Calculated properties

Formula; Space group; System; Functional; Remark; Result
amorphous In-Ga oxide (In:Ga = 1:2); -; "In atom (with a share of the trapped electrons; neighbours O at 2.13, 2.18, 2.23, 2.25 and 2.55 Å; nearest metal In at 2.86 Å; 4.11 Å from the defect) at an O vacancy holding one H (charge -1; as H on metal; the missing O was bonded to 3 Ga; nearest metals Ga at 1.9 Å, Ga at 2.1 Å, Ga at 2.4 Å, Ga at 2.7 Å and Ga at 3.4 Å)"; HSE06 ΔSCF on r²SCAN geometries; "not checked against measurements; a learned potential made the glass; it may ionize in a larger cell; metals trap two of the electrons, and in HSE06 such forms are almost never as stable as charge +1; without the cell's charged background, about 0.2 eV higher per unit of positive charge"; core-level In 3d binding-energy shift (relative to its element's mean in the defect-free film) -0.74 eV
reaction HfCpCl3* → Hf(cyclo[CCHCHCHCH])Cl3* + H* on Hf/N-terminated HfN(100); -; -; harmonic transition-state theory on optB88-vdW//rev-vdW-DF2; the same calculation in rev-vdW-DF2 missed its lab check on barriers; "log10 of the forward rate constant in s⁻¹ (200 °C) 3.4; log10 of the forward rate constant in s⁻¹ (300 °C) 5.0; log10 of the forward rate constant in s⁻¹ (400 °C) 6.1; log10 of the backward rate constant in s⁻¹ (300 °C, per site at unit coverages) -4.2; log10 of the reaction probability per collision from the gas (300 °C) 0.0"
OH-terminated α-Al2O3(0001) with 15.3 bridging OH nm⁻²; -; "band of the O-H stretch of OH bonded to two Al (mixed with the O-H stretch of weakly hydrogen-bonded OH bonded to two Al; one mode per cell) at the reacting site before the step O-H* + (O)2MoF4* → (O)3MoF3* + HF (earlier: MoF6 binds at O-H and loses F as HF, then the grafted group loses F as HF to another O-H), 1.4 nm² surface cell"; r²SCAN+rVV10; -; "mean length of the stretching bonds 0.962 Å; Cartesian force constant between the bond's two atoms (along the bond) 49.0 eV/Å²"
Ga-Zn-O in the amorphous phase (Ga:Zn at. ratio 2:1); -; "Ga atom (neighbours O at 1.81, 1.81, 1.82 and 2.00 Å; nearest metal Ga at 2.76 Å; 2.07 Å from the defect) at an O vacancy (charge +2; the missing O was bonded to 2 Ga and 1 Zn; nearest metals Ga at 2.1 Å, Zn at 2.1 Å, Ga at 2.5 Å, Zn at 2.8 Å and Ga at 3.1 Å)"; HSE06 ΔSCF on r²SCAN geometries; "not checked against measurements; a learned potential made the glass; includes a lasting rearrangement of the glass; without the cell's charged background, about 0.2 eV higher per unit of positive charge"; core-level Ga 2p binding-energy shift (relative to its element's mean in the defect-free film) 0.45 eV
an O vacancy with added 2 F near the interface of SiO2 on the polar faces of 4H-SiC; -; 0.7 Å into the amorphous SiO2 from interface 2, the C face, (000-1), of 4H-SiC against SiO2; hybrid DFT (HSE06); "one site in one model; its depth differs with its charge; this method missed its lab check"; isotropic C-13 hyperfine coupling of the atom with the most spin (charge state -1) 109.2 MHz
zinc blende CdTe; -; defect pair of an interstitial H atom and a Cd vacancy, charge -1, C3v symmetry, local vibrational mode: the 2nd highest of 2, a bend or wag of H across its bond to Te, 2-fold degenerate; RPBE at r²SCAN's lattice; -; harmonic wavenumber (64-site cell, one k-point) 355 cm-1
a-InGaZnO4 model prepared by cooling at 3 K/ps; -; "O atom (bonded to 3 In and 1 Ga; 2.75 Å from the defect) at an O vacancy (charge +2; the missing O was bonded to 2 In and 1 Ga; nearest metals Ga at 2.3 Å, In at 2.5 Å, Zn at 2.6 Å, In at 2.9 Å and Zn at 3.2 Å)"; DFT (r2SCAN); "not checked against measurements; a learned potential made the glass; includes a lasting rearrangement of the glass; without the cell's charged background, about 0.2 eV higher per unit of positive charge; with the core hole its sign may differ"; "initial-state O 1s binding-energy shift (relative to its element's mean in the defect-free film) 0.73 eV; initial-state O 1s binding-energy shift (relative to the same atom without the defect) 0.24 eV"
bixbyite In2O3; Ia-3; Mo on In's site next to a vacancy of In, charge +1, spin 1/2, on the In site with 6 O at a mean 2.18 Å and the In site with 6 O at a mean 2.19 Å, about C1 symmetry, nucleus: Mo with 6 O at 1.75 to 2.20 Å, part of the defect, 5.45 Å from the atom with the most spin; PBEsol on HSE06 geometries; this charge is never the stable one; net spin on the atom (in its Voronoi cell) 0.000 electrons
tetragonal ordered Mg0.5Zn0.5Se; P-4m2; Cr replacing Zn, chemically ordered alloy; hybrid DFT (HSE06); this method missed its lab check; "highest stable charge 1 e; lowest stable charge -1 e"
orthorhombic antipolar HfO2 (space group No. 61, Pbca) containing lanthanum on 6.25% of its cation sites and charge-balancing oxygen vacancies on 1.56% of its O sites; -; on a (001) polar-phase template at -1% epitaxial strain, in its own energetically favored orientation, one Hf30La2O63 quasirandom configuration; DFT (r2SCAN); not checked against measurements; computed band gap (counting any defect levels) 4.17 eV
In-Ga-O in the amorphous phase (In:Ga at. ratio 2:1); -; "O atom (bonded to 1 In and 2 Ga; 3.01 Å from the defect) at interstitial H (charge +1; as a hydroxyl; nearest metals In at 2.5 Å, In at 2.6 Å, Ga at 2.6 Å, In at 3.0 Å and In at 3.3 Å)"; LAK on r²SCAN geometries; "such values missed their lab check; a learned potential made the glass"; quadrupole coupling C_Q of ¹⁷O 4.53 MHz
MgZnO2:Mo (space group Pmc2₁) with Mo substituting 6.25% of Zn, [Mo_Zn] = 1.3×10²¹ cm⁻³; -; ordered alloy, periodic array of neutral dopants, at the undoped r2SCAN lattice, site symmetry 1, no spin-orbit coupling; TASK on r²SCAN geometries; "not checked against measurements; another form is close in energy, and other methods may prefer it"; "computed mean energy of the third-lowest majority-spin impurity band in the gap (above the valence band edge) 2.87 eV; computed bottom of the third-lowest majority-spin impurity band in the gap (above the valence band edge) 2.80 eV; computed top of the third-lowest majority-spin impurity band in the gap (above the valence band edge) 2.89 eV; filling of the third-lowest majority-spin impurity band in the gap 100 %; share on Mo of the third-lowest majority-spin impurity band in the gap 60 %; share on Mo's neighbors of the third-lowest majority-spin impurity band in the gap 22 %"
2H-WS2; P63/mmc; vacancy of W next to interstitial H, 2H polytype, at the measured lattice, charge 0, Cs symmetry, local vibrational mode: the 2nd highest of 3, a bend or wag of H across its bond to S; RPBE; -; harmonic wavenumber 682 cm-1
bond scission in SiH2Cl2* yielding SiHCl2* + H* on Si-terminated Mo3Si(110) after adsorption of an additional 8.9 Si atoms nm⁻²; -; supercell area of 1.35 nm²; rev-vdW-DF2; -; "Si-H distance in the transition state (breaking bond) 1.59 Å; magnitude of the transition state's imaginary frequency (rigid slab) 46 cm-1; net Bader charge on the adsorbate in the transition state -0.11 e; zero-point correction to the forward barrier -0.02 eV"
Si–C cleavage reaction Si(OH)2F–CH3 + F⁻ + NH4⁺ in water (cluster model of low-k OSG); -; explicit solvation by 3 extra waters, 1 molar etchant in preassociated form, associative channel; ωB97M-V/C-PCM//B3LYP-D4; "this method missed its lab check; the change with temperature is unreliable"; log10 of the Eyring rate per bond in s⁻¹ (80 °C, 1 mol/L of preassociated etchant) -13.2
H3PO4-induced splitting of SiF3-OSi(OH)F2 (SiO2 model cluster) at its Si–O bond under aqueous conditions; -; explicit solvation by 3 further H2O, 1 mol dm⁻³ etchant, by an associative mechanism; ωB97M-V/SMD//B3LYP-D4; this method missed its lab check; "Gibbs energy of the second intermediate relative to the separated reactants (adduct, 25 °C) 3.0 kJ/mol; Gibbs energy of the product complex relative to the separated reactants (25 °C) 16.0 kJ/mol"
gaseous CH3CF3; -; name: 1,1,1-trifluoroethane; G0W0@ωB97X-D3(BJ)//ωB97X-D3(BJ); not checked against measurements; "binding energy of occupied level 7 (counted from the highest, with levels of like energy grouped) 20.3 eV; binding energy of occupied level 8 (counted from the highest, with levels of like energy grouped) 22.7 eV; binding energy of occupied level 9 (counted from the highest, with levels of like energy grouped) 25.8 eV; binding energy of occupied level 10 (counted from the highest, with levels of like energy grouped) 38.5 eV; binding energy of occupied level 11 (counted from the highest, with levels of like energy grouped) 40.9 eV"
m-HfO2; -; defect pair of an O vacancy and Lu replacing Hf, charge 0, spin 1/2, on the O site with 3 Hf at a mean 2.08 Å, about C1 symmetry, nucleus: O with 3 Hf at 2.04 to 2.17 Å, 3.73 Å from the atom with the most spin; r²SCAN on HSE06 geometries; in a test radical the isotropic part was over 25% off the all-electron value; "isotropic ¹⁷O hyperfine coupling a -10.2 MHz; axial ¹⁷O hyperfine coupling b (A∥ = a + 2b) -1.94 MHz"
H in place of one Ti atom in the top plane of the Ti(0001) surface; -; H sits at the side of the vacancy, whose formation is included; rev-vdW-DF2; "this method missed its lab check on pure metals; magnetic, but relaxed without spin; metastable, as the impurity lies lower away from the site"; "substitution energy (H taken from gaseous ½ H2, Ti returned to solid Ti) 0.03 eV; segregation energy (from the like site 4.5 Å deep, negative if this site is favored) -1.28 eV"
In-Zn-O in the amorphous phase (In:Zn at. ratio 2:1); -; "In atom (neighbours O at 2.10, 2.20, 2.25, 2.27 and 2.42 Å; H at 1.80 Å; nearest metal In at 3.02 Å; 1.8 Å from the defect) at interstitial H (charge -1; as H on metal; nearest metals In at 1.8 Å, In at 1.9 Å, Zn at 2.9 Å, In at 3.0 Å and In at 3.2 Å)"; LAK on r²SCAN geometries; "such values missed their lab check, which had only other elements; a learned potential made the glass; usually not the lowest form at this charge"; "quadrupole coupling C_Q of ¹¹⁵In -293 MHz; field-gradient asymmetry η 0.27"
amorphous In-Ga oxide (In:Ga = 1:5); -; "O atom (bonded to 1 In and 2 Ga; 3.61 Å from the defect) at an O vacancy (charge 0; the missing O was bonded to 3 Ga; nearest metals Ga at 1.9 Å, Ga at 2.2 Å, Ga at 2.4 Å, Ga at 2.6 Å and Ga at 3.9 Å)"; LAK on r²SCAN geometries; "such values missed their lab check; a learned potential made the glass"; quadrupole coupling C_Q of ¹⁷O 4.03 MHz
surface reaction SiH3Cl* → SiH2Cl* + H* over PtSi(011), Si-terminated, axes b < a < c, with a preadsorbed Pt density of 17.7 per nm²; -; supercell area of 1.58 nm²; harmonic transition-state theory on RPBE//rev-vdW-DF2; "an adsorbed state may be short-lived; the path may rise further; only an estimate, as no saddle converged; further bonds break past the saddle"; log10 of the backward rate constant in s⁻¹ (300 °C, per site at unit coverages) 1.3
bare Cu(100); -; "Mg atom (in C5H5Mg; bonded to 5 C, and to 4 Cu of the surface) of reacted MgCp2 (split into C5H5Mg (on Cu) and C5H5 (on Cu)), coverage 0.99 per nm²"; PBEsol ΔSCF on r²SCAN+rVV10 geometries; "its lab check passed, but had no case like this; its calibration, in a metal, may not carry over; other products may be lower"; core-level Mg 2p3/2 binding energy (from the Fermi level, calibrated to one measured line) 49.76 eV
calcium and niobium co-doped GaN, hexagonal BN-like polymorph with planarity enforced, 16.7% and 8.33% of cation sites respectively; -; stress-free, Ga36Ca8Nb4N48 SQS supercell, one configuration; r²SCAN+rVV10; -; "effective coordination number of N 3.7; mean bond length of N 2.007 Å"
cubic ZnSe; F-43m; interstitial Cu at the Se core of the 30° Shockley partial, 1/6⟨112⟩ Burgers vector, ⟨110⟩ line direction, (111) glide plane, lowest-energy core among those tried, defects 16.0 Å apart along the line; HSE06 on r²SCAN geometries; "the same calculation in r2SCAN missed its lab check in Si; includes the potential of a charged line, which depends on the cell"; binding energy to the dislocation (positive if they attract, charge +1) 1.53 eV
PSG with a 1:8 P:Si atomic ratio (modeled as Si32P4O74); -; reaction P-O + HBr → P-Br + H-O of one molecule with one P-O bond, P–O scission at a site chosen as representative, 1.56 Å bond, target P bound to 4 O, leaving-group O shared by 1 P and 1 Si with a bridging angle of 127°; rev-vdW-DF2 on r²SCAN+rVV10 geometries; "barely checked against measurements; the glass is a bond-switching model; other bonds change too; probably about 0.2 eV too low, to judge by coupled cluster on molecules; the highest of 2 saddles; a higher saddle may lie on the way"; "transition-state energy (relative to the free gas and the empty glass) 2.17 eV; activation barrier (from the molecule's lowest state beside the bond) 2.35 eV"
hydroxylated anatase TiO2(001) surface (4.7 terminal OH/nm²); -; "I atom (in H2ISi; bonded to Si; accepting 2 H bonds from O) of reacted SiH2I2 (split into H2ISi (on O) and I (on Ti)), at a coverage of 0.78/nm²"; HSE06 ΔSCF on r²SCAN+rVV10 geometries; "its lab check passed, but had no case like this; the real surface's full reconstruction is left out; other products may be lower"; core-level I 3d5/2 binding energy (from the vacuum level of the adsorbate-free surface, calibrated to one measured line) 625.43 eV
clean InP(111)A-2×2; -; neutral Sb atom on P's site, 1.80 nm² cell; ωB97M-V//r²SCAN+rVV10; r2SCAN+rVV10 missed its lab check; "segregation energy from the sixth atomic layer to the second atomic layer (a fourfold site) (negative if favourable) -0.32 eV; segregation energy from the sixth atomic layer to the second atomic layer (a threefold site) (negative if favourable) -0.49 eV; segregation energy from the sixth atomic layer to the fourth atomic layer (negative if favourable) -0.13 eV"
HF2⁻-mediated scission of the Si–Sb bond in SiF3–SbH2 in water (Si:Sb cluster model); -; explicit solvation by 3 further H2O, 1 mol dm⁻³ etchant, by an associative mechanism; ωB97M-V/SMD//B3LYP-D4; this method missed its lab check; "electronic energy of the fourth transition state relative to the separated reactants (H transfer) -69.2 kJ/mol; electronic energy of the product complex relative to the separated reactants -189.7 kJ/mol"
cubic rocksalt (B1) ZnO with sodium and scandium substituting 25% and 25% of the cations, respectively; -; stress-free, Zn24Na12Sc12O48 SQS supercell, one configuration; r²SCAN+rVV10; -; "effective coordination number of Zn 5.5; mean bond length of Zn 2.133 Å; effective coordination number of Sc 5.8; mean bond length of Sc 2.115 Å; effective coordination number of Na 5.9; mean bond length of Na 2.298 Å"
α-cristobalite SiO2(101) with single silanols (one OH per surface Si) at 4.9 per nm²; -; reaction Ni(CO)4 → Ni(CO)3* + CO (neutral ligand's displacement), 1.63 nm² supercell; transition-state theory on RPBE//r²SCAN+rVV10; not checked against measurements; "log10 of the rate of crossing the barrier in s⁻¹ (from the gas at 1 Torr, per free site, 100 °C) -17.1; log10 of the rate of crossing the barrier in s⁻¹ (from the gas at 1 Torr, per free site, 200 °C) -12.9; log10 of the rate of crossing the barrier in s⁻¹ (from the gas at 1 Torr, per free site, 300 °C) -10.1; log10 of the rate of crossing the barrier in s⁻¹ (from the gas at 1 Torr, per free site, 400 °C) -8.2"
In-Ga-O in the amorphous phase (In:Ga at. ratio 1:1); -; "O atom (bonded to 2 In and 1 Ga; 2.60 Å from the defect) at an O vacancy with one H 3.0 Å away (charge +1; as H on metal; the missing O was bonded to 2 In and 2 Ga; the metals nearest to the vacant site are In at 2.2 Å, Ga at 2.4 Å, Ga at 2.4 Å, In at 2.8 Å and Ga at 3.4 Å)"; HSE06 on r²SCAN geometries; "such values missed their lab check; a learned potential made the glass"; quadrupole coupling C_Q of ¹⁷O 5.92 MHz